Calculated properties

1. Ni5SnS in P4/mmm: r2SCAN meta-GGA mean Bader basin volume (Ni) 11.4 Å³, mean Bader basin volume (Sn) 15.1 Å³, mean Bader basin volume (S) 13.5 Å³
2. InAsSe in Pnma: r2SCAN+rVV10 band centre from the valence band top (filled shells, As 4p) -2.59 eV, electrons per atom (filled shells, Se 4p) 4.5, band centre from the valence band top (filled shells, Se 4p) -2.70 eV